First-principles data

HSE gives Nb replacing Mn in PtMn intermetallic (P4/mmm, no. 123) (1 in 16) (remark: doubtful: the run may have ended in a false, metastable or unconverged electronic or spin state) a DOS near E<sub>F</sub> (about ±0.4 eV) of 0.303 states/eV per atom.
HISS predicts that Co replacing Cu in CuInSiTe<sub>4</sub> (I-4, no. 82) (1 in 5) has a total spin magnetic moment of the cell of 4 μB and a maximum local spin moment of 2.555 μB.
r²SCAN predicts that a (001) film of Ti2Rh3 (about 8 Å thick, with Ir for the outermost Rh) has a DOS near E<sub>F</sub> (about ±0.2 eV) of 0.943 states/eV per atom.
GGA-PBEsol gives FePtMn3Ni3 (Pm) an average volume per atom of 11.8 Å³/atom.
GGA-PBEsol predicts that CaYS2 (R-3m) has a DOS near E<sub>F</sub> (about ±0.4 eV) of 0.326 states/eV per atom.
GGA-PBEsol gives a (0 0 1) slab of Ta<sub>3</sub>Nb<sub>8</sub> intermetallic (C2/m, no. 12) (12.4 Å film) an E<sub>surf</sub> of 2.76 J m⁻².
r²SCAN predicts that Pd<sub>3</sub>PtGe<sub>2</sub> (palladium platinum germanide) (C2/c, no. 15) has a formation energy from the elements of -0.48 eV/atom.
r²SCAN gives a 2D form of Ga<sub>2</sub>S<sub>3</sub> (gallium sulfide) an IP of 6.93 eV.
GGA-PBEsol predicts that CuAl<sub>2</sub>AsSe<sub>2</sub> (I-4m2, no. 119) has a formation energy from the elements of -0.53 eV/atom.
SOGGA predicts that a neutral Hf interstitial in HfZrS3Te (P2/m) (24-atom cell, from the pure elements) (remark: doubtful: it includes the strain energy of another functional's geometry) has an E<sub>f</sub> of -1.65 eV.
rev-vdW-DF2 gives HfTiSSe<sub>3</sub> (C2/m, no. 12) (remark: doubtful: it includes the strain energy of another functional's geometry) a formation energy from the elements of -1.36 eV/atom.
rev-vdW-DF2 gives a 2D form of PH<sub>4</sub>Br (P4/nmm, no. 129) (1 layer) a computed minimum vertical band gap of 4.223 eV.
As measured, Pd2Si (P-62m) has a Debye temperature of 337 K (calorimetric, low-temperature specific heat). GGA-PBEsol gives Pd<sub>2</sub>Si (palladium silicide) (P4/nmm, no. 129) a stiffness matrix element C33 of 359.1 GPa, a stiffness matrix element C44 of 51.19 GPa, a ν<sub>VRH</sub> of 0.359, an isotropic aggregate V<sub>P</sub> of 5.384 km s⁻¹, a polycrystalline shear wave velocity of 2.526 km s⁻¹ and an elastic Debye temperature θ<sub>D</sub> of 348.5 K.
HSE gives AgAl3 (P4/nmm) (remark: doubtful: it includes the strain energy of another functional's geometry) a formation energy from the elements of 0.00 eV/atom.
HSE predicts that the (110) surface of CsHO (Pnma) (9.2 Å film) has a computed E<sub>gap</sub> of 4.10 eV.
vdW-DF-cx predicts that a neutral Ir antisite on the Cu site in IrCuAl<sub>2</sub> intermetallic (Fm-3m, no. 225) (32-atom cell, from the pure elements) (remark: doubtful: it includes the strain energy of another functional's geometry) has an E<sub>f</sub> of -1.59 eV.